First-principles data

Formula, Symmetry, Method, Remark, Enthalpy of mixing ΔH_mix from the I-4 end members CuInSnTe4 and CuInSnSe4 [meV per atom]
triclinic CuInSnTe2Se2, P1, revTPSS, doubtful: it includes the strain energy of another functional's geometry, 6.001
CuInSnTe3Se, P1, PBEsol, -, 6.029